First-principles data

amorphous InGaZnO_x (In/Ga/Zn molar ratio 10/1/1), O atom (neighbours Ga at 1.86 Å (which has 3 O), Zn at 2.08 Å (4 O), In at 2.20 Å (5 O), In at 2.39 Å (6 O); 2.21 Å from the defect) at an O vacancy (charge +1; the missing O was bonded to 2 Ga and 1 Zn; nearest metals Ga at 1.8 Å, Ga at 1.9 Å, Zn at 2.1 Å, Ga at 3.2 Å and In at 3.5 Å) by r2SCAN meta-GGA (remark: not checked against measurements; a learned potential made the glass; it may ionize in a larger cell; this form is never the stable one in HSE06) → isotropic ¹⁷O hyperfine coupling -64.4 MHz, principal ¹⁷O hyperfine value (smallest in size) -56.3 MHz, principal ¹⁷O hyperfine value (middle in size) -56.4 MHz, principal ¹⁷O hyperfine value (largest in size) -80.4 MHz
amorphous InGaZnO_x (In/Ga/Zn molar ratio 3/1/2), O atom (neighbours In at 2.08 Å (which has 5 O), In at 2.08 Å (4 O), In at 2.18 Å (5 O); 3.31 Å from the defect) at an O vacancy (charge +1; the missing O was bonded to 2 In and 1 Ga; nearest metals In at 1.9 Å, In at 2.1 Å, Ga at 2.3 Å, In at 3.3 Å and In at 3.7 Å) by HSE06 on r²SCAN geometries (remark: not checked against measurements; a learned potential made the glass; it may ionize in a larger cell; this form is never the stable one in HSE06) → isotropic ¹⁷O hyperfine coupling -38.7 MHz, principal ¹⁷O hyperfine value (smallest in size) -27.7 MHz, principal ¹⁷O hyperfine value (middle in size) -28.1 MHz, principal ¹⁷O hyperfine value (largest in size) -60.4 MHz
amorphous InGaZnO4 of low density (5.24 g/cm³), O atom (neighbours Zn at 1.97 Å (which has 4 O), In at 2.07 Å (5 O), In at 2.21 Å (6 O); 2.57 Å from the defect) at interstitial H (charge 0; as H on metal; nearest metals Zn at 1.7 Å, Zn at 1.8 Å, In at 3.0 Å, Zn at 3.1 Å and Ga at 3.5 Å) by LAK on r²SCAN geometries (remark: a learned potential made the glass; the structure isn't a minimum in HSE06; this form is never the stable one in HSE06) → isotropic ¹⁷O hyperfine coupling -24.4 MHz, principal ¹⁷O hyperfine value (smallest in size) -13.2 MHz, principal ¹⁷O hyperfine value (middle in size) -13.5 MHz, principal ¹⁷O hyperfine value (largest in size) -46.4 MHz
In-Zn-O in the amorphous phase (In:Zn at. ratio 1:2), O atom (neighbours Zn at 2.04 Å (which has 4 O), In at 2.13 Å (4 O), In at 2.22 Å (6 O), In at 2.31 Å (6 O); 2.98 Å from the defect) at an O vacancy (charge +1; the missing O was bonded to 4 In; nearest metals In at 1.9 Å, In at 2.1 Å, In at 2.5 Å, Zn at 2.9 Å and In at 2.9 Å) by LAK on r²SCAN geometries (remark: not checked against measurements; a learned potential made the glass; it may ionize in a larger cell; this form is never the stable one in HSE06) → isotropic ¹⁷O hyperfine coupling -65.3 MHz, principal ¹⁷O hyperfine value (smallest in size) -52.3 MHz, principal ¹⁷O hyperfine value (middle in size) -52.9 MHz, principal ¹⁷O hyperfine value (largest in size) -90.7 MHz
amorphous InGaZnO_x (In/Ga/Zn molar ratio 1/1/2), O atom (neighbours Ga at 1.84 Å (which has 4 O), Ga at 1.88 Å (3 O), Zn at 1.99 Å (4 O); 2.9 Å from the defect) at an O vacancy (charge +1; the missing O was bonded to 2 Ga and 1 Zn; nearest metals Ga at 1.7 Å, Ga at 2.2 Å, Ga at 3.1 Å, Zn at 3.3 Å and Zn at 3.4 Å) by LAK on r²SCAN geometries (remark: not checked against measurements; a learned potential made the glass; this form is never the stable one in HSE06) → isotropic ¹⁷O hyperfine coupling -104 MHz, principal ¹⁷O hyperfine value (smallest in size) -92.0 MHz, principal ¹⁷O hyperfine value (middle in size) -93.0 MHz, principal ¹⁷O hyperfine value (largest in size) -126 MHz
amorphous In-Ga-Zn oxide (In:Ga:Zn = 2:1:1), O atom (neighbours Ga at 2.02 Å (which has 6 O), In at 2.14 Å (4 O), In at 2.27 Å (5 O), In at 2.32 Å (4 O); 2.91 Å from the defect) at an O vacancy (charge +1; the missing O was bonded to 4 In; nearest metals In at 1.9 Å, In at 2.3 Å, In at 2.5 Å, In at 2.7 Å and In at 3.6 Å) by HSE06 on r²SCAN geometries (remark: not checked against measurements; a learned potential made the glass; this form is never the stable one in HSE06) → isotropic ¹⁷O hyperfine coupling -39.4 MHz, principal ¹⁷O hyperfine value (smallest in size) -30.5 MHz, principal ¹⁷O hyperfine value (middle in size) -30.8 MHz, principal ¹⁷O hyperfine value (largest in size) -56.9 MHz
In-Zn-O in the amorphous phase (In:Zn at. ratio 1:1), O atom (neighbours Zn at 1.98 Å (which has 4 O), In at 2.18 Å (6 O), In at 2.19 Å (5 O), Zn at 2.29 Å (4 O); 2.3 Å from the defect) at interstitial H (charge 0; as H on metal; nearest metals Zn at 1.7 Å, Zn at 1.8 Å, In at 3.0 Å, In at 3.1 Å and Zn at 3.2 Å) by HSE06 on r²SCAN geometries (remark: a learned potential made the glass; the structure isn't a minimum in HSE06; this form is never the stable one in HSE06) → isotropic ¹⁷O hyperfine coupling -27.3 MHz, principal ¹⁷O hyperfine value (smallest in size) -2.8 MHz, principal ¹⁷O hyperfine value (middle in size) -2.9 MHz, principal ¹⁷O hyperfine value (largest in size) -76.3 MHz
amorphous InGaZnO_x (In/Ga/Zn molar ratio 1/3/6), O atom (neighbours Ga at 1.88 Å (which has 4 O), Zn at 2.00 Å (3 O), Zn at 2.05 Å (4 O), Zn at 2.38 Å (5 O); 2.46 Å from the defect) at an O vacancy (charge +1; the missing O was bonded to 1 Ga and 3 Zn; nearest metals Zn at 1.7 Å, Zn at 1.9 Å, Zn at 2.2 Å, Zn at 2.9 Å and Ga at 2.9 Å) by LAK on r²SCAN geometries (remark: not checked against measurements; a learned potential made the glass; this form is never the stable one in HSE06) → isotropic ¹⁷O hyperfine coupling -32.4 MHz, principal ¹⁷O hyperfine value (smallest in size) -26.4 MHz, principal ¹⁷O hyperfine value (middle in size) -26.5 MHz, principal ¹⁷O hyperfine value (largest in size) -44.4 MHz
In-Ga-O in the amorphous phase (In:Ga at. ratio 1:1), O atom (neighbours Ga at 1.85 Å (which has 4 O), Ga at 1.89 Å (4 O), In at 2.06 Å (4 O); 2.78 Å from the defect) at an O vacancy (charge +1; the missing O was bonded to 2 In and 1 Ga; nearest metals Ga at 2.0 Å, In at 2.1 Å, In at 2.2 Å, Ga at 3.7 Å and In at 3.7 Å) by LAK on r²SCAN geometries (remark: not checked against measurements; a learned potential made the glass; this form is never the stable one in HSE06) → isotropic ¹⁷O hyperfine coupling -57.6 MHz, principal ¹⁷O hyperfine value (smallest in size) -49.9 MHz, principal ¹⁷O hyperfine value (middle in size) -50.1 MHz, principal ¹⁷O hyperfine value (largest in size) -72.9 MHz
amorphous InGaZnO_x (In/Ga/Zn molar ratio 1/2/1), O atom (neighbours Ga at 1.85 Å (which has 4 O), In at 2.03 Å (4 O), In at 2.13 Å (5 O); 5.2 Å from the defect) at an O vacancy holding one H (charge 0; as H on metal; the missing O was bonded to 1 In and 2 Ga; nearest metals Ga at 1.9 Å, In at 2.1 Å, Ga at 2.6 Å, Zn at 2.7 Å and In at 3.3 Å) by r2SCAN meta-GGA (remark: not checked against measurements; a learned potential made the glass; this form is never the stable one in HSE06) → isotropic ¹⁷O hyperfine coupling -23.6 MHz, principal ¹⁷O hyperfine value (smallest in size) -15.3 MHz, principal ¹⁷O hyperfine value (middle in size) -15.7 MHz, principal ¹⁷O hyperfine value (largest in size) -39.7 MHz
In-Ga-O in the amorphous phase (In:Ga at. ratio 1:2), O atom (neighbours Ga at 1.86 Å (which has 4 O), In at 2.07 Å (4 O), In at 2.08 Å (5 O); 1.92 Å from the defect) at an O vacancy (charge +1; the missing O was bonded to 4 In; nearest metals In at 2.2 Å, In at 2.3 Å, In at 2.3 Å, Ga at 3.3 Å and Ga at 3.6 Å) by r2SCAN meta-GGA (remark: not checked against measurements; a learned potential made the glass; it may ionize in a larger cell; this form is never the stable one in HSE06) → isotropic ¹⁷O hyperfine coupling -109 MHz, principal ¹⁷O hyperfine value (smallest in size) -101 MHz, principal ¹⁷O hyperfine value (middle in size) -102 MHz, principal ¹⁷O hyperfine value (largest in size) -124 MHz
amorphous InGaZnO_x (In/Ga/Zn molar ratio 1/1/4), O atom (neighbours Zn at 1.92 Å (which has 4 O), Zn at 2.01 Å (4 O), In at 2.18 Å (4 O), In at 2.21 Å (6 O); 3.31 Å from the defect) at an O vacancy (charge +1; the missing O was bonded to 2 In and 2 Zn; nearest metals In at 1.7 Å, Zn at 2.0 Å, Zn at 2.3 Å, Ga at 3.0 Å and In at 3.1 Å) by r2SCAN meta-GGA (remark: not checked against measurements; a learned potential made the glass; this form is never the stable one in HSE06) → isotropic ¹⁷O hyperfine coupling -38.7 MHz, principal ¹⁷O hyperfine value (smallest in size) -29.5 MHz, principal ¹⁷O hyperfine value (middle in size) -29.6 MHz, principal ¹⁷O hyperfine value (largest in size) -57.1 MHz
amorphous InGaZnO_x (In/Ga/Zn molar ratio 2/3/1), O atom (neighbours Ga at 1.93 Å (which has 3 O), Zn at 1.97 Å (4 O), Ga at 2.05 Å (5 O), In at 2.25 Å (5 O); 2.41 Å from the defect) at an O vacancy holding one H (charge 0; as H on metal; the missing O was bonded to 1 In and 2 Ga; nearest metals Ga at 1.8 Å, Ga at 1.9 Å, In at 2.2 Å, Ga at 3.5 Å and Ga at 3.8 Å) by HSE06 on r²SCAN geometries (remark: not checked against measurements; a learned potential made the glass; this form is never the stable one in HSE06) → isotropic ¹⁷O hyperfine coupling -50.1 MHz, principal ¹⁷O hyperfine value (smallest in size) -42.2 MHz, principal ¹⁷O hyperfine value (middle in size) -42.3 MHz, principal ¹⁷O hyperfine value (largest in size) -65.9 MHz
In-Zn-O in the amorphous phase (In:Zn at. ratio 1:3), O atom (neighbours Zn at 1.90 Å (which has 3 O), Zn at 1.93 Å (4 O), Zn at 2.01 Å (4 O), In at 2.16 Å (6 O); 3.43 Å from the defect) at an O vacancy (charge +1; the missing O was bonded to 1 In and 3 Zn; nearest metals Zn at 2.0 Å, Zn at 2.2 Å, In at 2.4 Å, Zn at 2.8 Å and Zn at 3.4 Å) by r2SCAN meta-GGA (remark: not checked against measurements; a learned potential made the glass; it may ionize in a larger cell; this form is never the stable one in HSE06) → isotropic ¹⁷O hyperfine coupling -44.9 MHz, principal ¹⁷O hyperfine value (smallest in size) -35.3 MHz, principal ¹⁷O hyperfine value (middle in size) -35.6 MHz, principal ¹⁷O hyperfine value (largest in size) -63.7 MHz
Ga-Zn-O in the amorphous phase (Ga:Zn at. ratio 1:5), O atom (neighbours Ga at 1.84 Å (which has 3 O), Zn at 1.89 Å (4 O), Zn at 2.01 Å (4 O), Zn at 2.41 Å (4 O); 2.44 Å from the defect) at an O vacancy (charge +1; the missing O was bonded to 1 Ga and 3 Zn; nearest metals Ga at 1.7 Å, Zn at 1.9 Å, Zn at 2.2 Å, Zn at 2.7 Å and Zn at 3.3 Å) by r2SCAN meta-GGA (remark: not checked against measurements; a learned potential made the glass; the structure isn't a minimum in HSE06; this form is never the stable one in HSE06) → isotropic ¹⁷O hyperfine coupling -25.6 MHz, principal ¹⁷O hyperfine value (smallest in size) -13.1 MHz, principal ¹⁷O hyperfine value (middle in size) -13.3 MHz, principal ¹⁷O hyperfine value (largest in size) -50.4 MHz
Ga-Zn-O in the amorphous phase (Ga:Zn at. ratio 5:1), O atom (neighbours Ga at 1.89 Å (which has 4 O), Ga at 1.89 Å (3 O), Ga at 1.90 Å (4 O); 3.35 Å from the defect) at an O vacancy holding one H (charge 0; as H on metal; the missing O was bonded to 3 Ga; nearest metals Ga at 1.7 Å, Ga at 1.9 Å, Ga at 2.1 Å, Ga at 3.4 Å and Ga at 3.5 Å) by LAK on r²SCAN geometries (remark: not checked against measurements; a learned potential made the glass; it may ionize in a larger cell; this form is never the stable one in HSE06) → isotropic ¹⁷O hyperfine coupling -64.8 MHz, principal ¹⁷O hyperfine value (smallest in size) -59.3 MHz, principal ¹⁷O hyperfine value (middle in size) -59.4 MHz, principal ¹⁷O hyperfine value (largest in size) -75.8 MHz